{"compound": "Cu₄Ti₃SiGe", "space_group": "P6̄", "method": "GGA-PBEsol", "density of states within about 0.2 eV of the Fermi level [states/eV per atom]": 0.479}
{"compound": "FeK₂O₂F₄", "space_group": "C2/m", "method": "GGA-PBEsol", "remark": "doubtful: two programs disagree under PBEsol", "volume [Å³/atom]": 13}
{"compound": "NiLiNaCsO₂", "space_group": "I4̄m2", "method": "r²SCAN", "volume [Å³/atom]": 16}
{"compound": "Be₄CsAs₃", "space_group": "P4/mmm", "method": "DFT-LDA", "mean electron effective mass [m_e]": 0.34}
{"compound": "ZnHg₂Cd₂Se₅", "space_group": "I4̄m2", "method": "Stillinger-Weber (force field)", "elastic constant C44 [GPa]": 27.76, "Poisson's ratio (Hill average)": 0.303, "longitudinal speed of sound in a polycrystal [km/s]": 3.622, "transverse speed of sound in a polycrystal [km/s]": 1.925, "elastic Debye temperature [K]": 214.0}
{"compound": "Ga₂O₃", "space_group": "Pnma", "lab value": "Ga2O3 (β, C2/m): smallest direct gap 4.9 eV (ARPES)", "method": "DD-RSH-CAM", "calculated smallest direct gap [eV]": 5.397}
{"compound": "CuV3O8", "space_group": "C2/m", "system": "+1% biaxial strain in the (010) plane", "method": "r²SCAN", "remark": "doubtful: the result may have an error that comes from the set-up or the analysis", "net magnetic moment [μB/atom]": 0.2}
{"compound": "Mn₂BeMgTe₄", "space_group": "Cm", "system": "+4.5% axial strain along [010] at fixed cross-section", "method": "r2SCAN50", "largest spin moment on one atom [μB]": 4.687}